BiSnCuAu (Pmm2, No. 25), lead on the tin site (Pb_Sn) (next to 4 Au and 2 Cu), Pb doping level: 12.5% | DFT-PBE | lattice parameter along the a axis 4.347 Å | lattice parameter b 5.486 Å | unit-cell parameter c 7.796 Å | mean dopant–neighbour distance over the 6 closest atoms 2.969 Å | relative change in mean atomic volume 0.592 %
RhIrBa2Sr2O8 (Amm2, No. 38) | hybrid DFT (HSE06) | max. atomic spin moment m_s 1.042 μ_B